First-principles data

formula  space group  method  result
OsTeBr  P-3m1  r2SCAN  formation energy 0.1 eV/atom
BaHgGeSe$_{4}$  Ama2  PBE  net magnetic moment 0.0 μB/atom
Fe(OH)2F  Cc  r2SCAN  largest atomic moment 3.91 μB; magnetisation 0.00 T; lead of parallel spins over the best other order -206 meV per magnetic atom
LiO3  Imm2  r2SCAN  density 2.35 g/cm³; energy above competing phases 118 meV/atom; cohesive energy 3.18 eV/atom
Y3FeO6  Cmc21  PBE  net magnetic moment 0.0 μB/atom
CaNi$_{4}$Zn  F$\bar{4}$3m  PBEsol  net magnetic moment 0.0 μB/atom
Mn$_{4}$Pt  C2/m  r2SCAN  bulk modulus 108 GPa
BaPdSc2Se6  C2/m  r2SCAN+rVV10  net magnetic moment 0.0 μB/atom